Calculations on spinel ZnGa2O4 with r2SCAN0 yield a magnetic moment per atom of 0.0 μB per atom.

With DFT-r2SCAN, we obtain for PbS2 (space group Fd-3m) a magnetic moment per atom of 0.0 μB per atom.